Simulation summary

BiSbS3 (space group Pnma); r2SCAN+rVV10; mean force-constant self-term for Bi 104 N/m; mean force-constant self-term for Sb 104 N/m; mean force-constant self-term for S 86 N/m
C12H8CdN10S2 (space group Aea2); r2SCAN+rVV10; mean force-constant self-term for Cd 118 N/m; mean force-constant self-term for C 820 N/m; mean force-constant self-term for N 650 N/m; mean force-constant self-term for H 232 N/m; mean force-constant self-term for S 225 N/m
Ca5VO6 (space group C2/m); r2SCAN+U; mean force-constant self-term for Ca 163 N/m; mean force-constant self-term for V 148 N/m; mean force-constant self-term for O 133 N/m
KHSeO3 (space group P-1); r²SCAN; mean force-constant self-term for K 36 N/m; mean force-constant self-term for H 218 N/m; mean force-constant self-term for Se 579 N/m; mean force-constant self-term for O 267 N/m
C12H12Ag2N8Zn (space group P-421c); r2SCAN+rVV10; mean force-constant self-term for Ag 154 N/m; mean force-constant self-term for Zn 204 N/m; mean force-constant self-term for C 822 N/m; mean force-constant self-term for N 641 N/m; mean force-constant self-term for H 231 N/m
Pd2Ga2Al (space group P-3m1); r²SCAN; mean force-constant self-term for Pd 133 N/m; mean force-constant self-term for Ga 98 N/m; mean force-constant self-term for Al 110 N/m
YAl (space group Cmcm); r²SCAN; mean force-constant self-term for Y 79 N/m; mean force-constant self-term for Al 95 N/m
K2BiScTe4 (space group P2/m); r2SCAN+rVV10; mean force-constant self-term for K 30 N/m; mean force-constant self-term for Bi 80 N/m; mean force-constant self-term for Sc 79 N/m; mean force-constant self-term for Te 72 N/m
CaVO2 (space group R-3m); r2SCAN+U; mean force-constant self-term for Ca 179 N/m; mean force-constant self-term for V 198 N/m; mean force-constant self-term for O 163 N/m
CuMnVO4 (space group Cmcm); r2SCAN+U; mean force-constant self-term for Cu 82 N/m; mean force-constant self-term for Mn 120 N/m; mean force-constant self-term for V 673 N/m; mean force-constant self-term for O 210 N/m
MnSb2O4 (space group P42/mbc); r2SCAN+U; mean force-constant self-term for Mn 146 N/m; mean force-constant self-term for Sb 325 N/m; mean force-constant self-term for O 185 N/m
PN2H (space group P2/c); r²SCAN; mean force-constant self-term for P 837 N/m; mean force-constant self-term for N 565 N/m; mean force-constant self-term for H 258 N/m
Mn3O2F4 (space group P42/mnm); r2SCAN+U; mean force-constant self-term for Mn 278 N/m; mean force-constant self-term for O 204 N/m; mean force-constant self-term for F 113 N/m
BaGa2O4 (space group P63); r²SCAN; mean force-constant self-term for Ba 91 N/m; mean force-constant self-term for Ga 384 N/m; mean force-constant self-term for O 226 N/m
BaAgCrSe3 (space group P21/m); r²SCAN; mean force-constant self-term for Ag 69 N/m; mean force-constant self-term for Ba 60 N/m; mean force-constant self-term for Cr 120 N/m; mean force-constant self-term for Se 94 N/m
La2NI3 (space group C2/m); r2SCAN+rVV10; mean force-constant self-term for La 141 N/m; mean force-constant self-term for N 115 N/m; mean force-constant self-term for I 58 N/m
RbHSO4 (space group P21/c); r²SCAN; mean force-constant self-term for Rb 32 N/m; mean force-constant self-term for H 209 N/m; mean force-constant self-term for S 1266 N/m; mean force-constant self-term for O 396 N/m
Y2CoMnO6 (space group P21/c); r2SCAN+U; mean force-constant self-term for Y 213 N/m; mean force-constant self-term for Co 204 N/m; mean force-constant self-term for Mn 460 N/m; mean force-constant self-term for O 188 N/m
B2 TiCo; r²SCAN; mean force-constant self-term for Ti 165 N/m; mean force-constant self-term for Co 120 N/m
NbO2I (space group Pnma); r2SCAN+rVV10; mean force-constant self-term for Nb 441 N/m; mean force-constant self-term for O 238 N/m; mean force-constant self-term for I 74 N/m
Rb6AuI3Br2 (space group C2/m); r2SCAN+rVV10; mean force-constant self-term for Rb 27 N/m; mean force-constant self-term for Au 21 N/m; mean force-constant self-term for I 28 N/m; mean force-constant self-term for Br 26 N/m
RbAu3Se2 (space group P-3m1); r2SCAN+rVV10; mean force-constant self-term for Rb 19 N/m; mean force-constant self-term for Au 103 N/m; mean force-constant self-term for Se 139 N/m
β-NbON; r²SCAN; mean force-constant self-term for Nb 409 N/m; mean force-constant self-term for O 215 N/m; mean force-constant self-term for N 285 N/m
sulvanite-type Cu3TaTe4; r2SCAN+rVV10; mean force-constant self-term for Cu 80 N/m; mean force-constant self-term for Ta 285 N/m; mean force-constant self-term for Te 142 N/m